SnTiNb2S8 [C2, monoclinic], 2D form, 2-layer-thick film by HSE06+D3(BJ) (remark: doubtful) -> E_vac − E_CBM 5.56 eV